Simulation summary

the dication [In(C$_{2}$H$_{7}$O$_{7}$P$_{2}$)(H$_{2}$O)$_{4}$]²⁺ in water (octahedral, singlet, ligand bound by 2 phosphoryl O, protonated at alcohol O and phosphoryl O ×3; ligand, in any protonation state: 1-hydroxyethane-1,1-diphosphonate) was studied in ωB97M-V/SMD//B3LYP-D4 with no outer waters, where its lowest Wiberg bond order from In to the ligand's phosphoryl O equals 0.36, its highest Wiberg bond order from In to the ligand's phosphoryl O equals 0.40, its minimum In–water Wiberg bond order equals 0.31 and its greatest In–O$_{w}$ Wiberg index among the water ligands equals 0.32.